At the HSE06 level, Ca4H6BrCl (space group C2/m) (remark: doubtful: it includes the strain energy of another functional's geometry) shows an alloy formation enthalpy from the P3̄m1 parent compounds Ca₂H₃Br and Ca₂H₃Cl of 2.730 meV/atom.